Calculated properties

SevenNet-l3i5 (machine-learned potential) run on Mo3Co (Immm), uniaxially strained by +1% along [001], zero transverse strain finished: strain energy = 1.369 meV/atom, stress along the uniaxial loading direction (positive for tension) = 2.948 GPa
r2SCAN+D4+SOC run on In2S (indium(I) sulfide) (Cmcm), biaxial ε∥ = -1.5%, (001) plane (remark: doubtful) finished: strain energy = 5.003 meV/atom
HSE06 run on Ga2At3 (I4_1/amd), biaxial ε∥ = -1.5%, (110) plane finished: strain energy = 1.469 meV/atom, direction-averaged in-plane stress σip (positive for tension) = -0.427 GPa
GFN1-xTB (tight binding) run on InGa3P2As2 (R3m), +1.12% shear strain between [0001] and [1-100] finished: strain energy = 0.250 meV/atom, shearing stress (τ) = 0.303 GPa
PET-OMat-S+D3(BJ) (machine-learned potential) run on Rh2O3(II)-type gallium(III) oxide, ε_biax = +2% in the (100) plane, all other strains zero finished: strain energy = 10.49 meV/atom, direction-averaged in-plane stress σip (positive for tension) = 8.209 GPa
r2SCAN+D3(BJ)-ATM run on hexagonal delafossite CuScO2, uniaxial strain ε = -3% along [1-100] finished: strain energy = 6.834 meV/atom, stress along the uniaxial loading direction (positive for tension) = -5.765 GPa
PBEsol+D3(BJ) run on Al2InN3 (P3m1), uniaxially strained by +3% along [0001], zero transverse strain finished: strain energy = 12.26 meV/atom, stress along the uniaxial loading direction (positive for tension) = 10.68 GPa
r²SCAN run on ordered AlAs0.25Sb0.75 (P-4m2), uniaxial strain ε = -2% along [100] finished: strain energy = 3.303 meV/atom, stress along the uniaxial loading direction (positive for tension) = -1.923 GPa
PET-MAD-S 1.6 (machine-learned potential) run on LaRh2Zn3 (P6/mmm), +1% uniaxial strain along [1-100] finished: strain energy = 0.308 meV/atom, stress along the uniaxial loading direction (positive for tension) = 0.566 GPa
r2SCAN+D3(BJ) run on BeSe (beryllium selenide) (P4/nmm), uniaxial strain ε = +1% along [100] finished: strain energy = 0.724 meV/atom, stress along the uniaxial loading direction (positive for tension) = 1.248 GPa
SevenNet-0 (machine-learned potential) run on InGa2AlP4 (P-4m2), +0.5% biaxial strain in the (001) plane finished: strain energy = 0.350 meV/atom, direction-averaged in-plane stress σip (positive for tension) = 0.509 GPa
PET-OMat-S (machine-learned potential) run on Co6TiZr2Sc3 (Cmmm), biaxial ε∥ = -2.4%, (001) plane finished: strain energy = 11.27 meV/atom, direction-averaged in-plane stress σip (positive for tension) = -4.682 GPa
LDA run on Hg2STe (P-4m2), +1% biaxial strain in the (001) plane finished: strain energy = 0.805 meV/atom, direction-averaged in-plane stress σip (positive for tension) = 0.431 GPa
r²SCAN run on titanium dioxide-B, uniaxial strain ε = +1% along [001] finished: strain energy = 0.756 meV/atom, stress along the uniaxial loading direction (positive for tension) = 2.046 GPa
PET-MAD-S 1.6 (machine-learned potential) run on ordered Si1.5Ge0.5C (I-4m2), biaxial ε∥ = -1.5%, (100) plane finished: strain energy = 5.879 meV/atom, direction-averaged in-plane stress σip (positive for tension) = -4.878 GPa
HSE06 run on TaP (tantalum phosphide) (I4_1md), biaxial ε∥ = +1.6%, (001) plane finished: strain energy = 10.40 meV/atom, direction-averaged in-plane stress σip (positive for tension) = 6.596 GPa
PBEsol run on ordered Sn0.125Si0.875 (P-4m2), ε_biax = +1% in the (001) plane, all other strains zero finished: strain energy = 2.503 meV/atom, direction-averaged in-plane stress σip (positive for tension) = 1.888 GPa
CHGNet 0.3.0 (machine-learned potential) run on AlBAs2 (R3m), -3% uniaxial strain along [1-100], other dimensions held finished: strain energy = 5.776 meV/atom, stress along the uniaxial loading direction (positive for tension) = -3.273 GPa
vdW-DF-cx run on GaBNP (P3m1), -3% biaxial strain in the (10-10) plane finished: strain energy = 28.91 meV/atom, direction-averaged in-plane stress σip (positive for tension) = -13.53 GPa
r²SCAN run on ZrTl2Cl4IBr (Cm), biaxial ε∥ = +1.5%, (001) plane finished: strain energy = 1.121 meV/atom, direction-averaged in-plane stress σip (positive for tension) = 0.357 GPa
r2SCAN+D4 run on ordered Ba0.5Sr0.5O2 (Cmmm), biaxial ε∥ = +1%, (100) plane finished: strain energy = 1.586 meV/atom, direction-averaged in-plane stress σip (positive for tension) = 1.612 GPa
r2SCAN+D3(BJ)-ATM run on Ga3InAs3N (Pm), uniaxial strain ε = +2.4% along [001] finished: strain energy = 4.682 meV/atom, stress along the uniaxial loading direction (positive for tension) = 3.053 GPa
PBEsol run on PdKCsCl4 (Pmmm), biaxial ε∥ = +1.5%, (001) plane finished: strain energy = 1.119 meV/atom, direction-averaged in-plane stress σip (positive for tension) = 0.359 GPa
r²SCAN run on ordered HgSe0.4Te0.6 (R3m), uniaxial strain ε = +0.75% along [1-100] finished: strain energy = 0.171 meV/atom, stress along the uniaxial loading direction (positive for tension) = 0.250 GPa
r2SCAN+D3(BJ) run on PtN2O2 (R-3m), +3% biaxial strain in the (0001) plane finished: strain energy = 17.81 meV/atom, direction-averaged in-plane stress σip (positive for tension) = 7.203 GPa
r²SCAN run on Al2GaP2Sb (I-4m2), biaxial ε∥ = +1%, (001) plane finished: strain energy = 1.670 meV/atom, direction-averaged in-plane stress σip (positive for tension) = 1.174 GPa
PET-OMat-S (machine-learned potential) run on Zn3Cd2Se3Te2 (R3m), biaxial ε∥ = +0.5%, (11-20) plane finished: strain energy = 0.347 meV/atom, direction-averaged in-plane stress σip (positive for tension) = 0.397 GPa
PET-OMAD-S (machine-learned potential) run on Si4GeSn3 (R3m), +2% biaxial strain in the (0001) plane, other dimensions held finished: strain energy = 8.013 meV/atom, direction-averaged in-plane stress σip (positive for tension) = 2.437 GPa
EAM (force field) run on TaNi5 (P-62m), -1.5% uniaxial strain along [0001] finished: strain energy = 1.818 meV/atom, stress along the uniaxial loading direction (positive for tension) = -3.260 GPa
r²SCAN run on Si4C3Ge (I-42m), uniaxial strain ε = +0.8% along [001] finished: strain energy = 0.605 meV/atom, stress along the uniaxial loading direction (positive for tension) = 1.993 GPa
GFN1-xTB (tight binding) run on β-tin (I4_1/amd), uniaxial strain ε = -3% along [110] finished: strain energy = 4.765 meV/atom, stress along the uniaxial loading direction (positive for tension) = -1.968 GPa
LDA run on NaCl-type tin monoselenide, uniaxial strain ε = -3% along [111] finished: strain energy = 3.775 meV/atom, stress along the uniaxial loading direction (positive for tension) = -1.508 GPa